DFT results

A surface Ge atom (bonded to 3 Ge, and to O of the adsorbate; 0.6 Å below the adsorbate-free surface's top heavy atom) beside intact adsorbed iPrOH on clean Ge(100)-p(2×2) with buckled dimers (at a coverage of 0.78/nm²) was studied in PBEsol ΔSCF on r²SCAN+rVV10 geometries (remark: a 3p hole stands in for the 3d one), where its Ge 3d5/2 core-electron binding energy (CEBE) from the adsorbate-free substrate's vacuum level on a scale anchored to one measured line equals 34.24 eV and its EB(Ge 3d5/2) − EB(substrate Ge 3d5/2) equals 0.42 eV.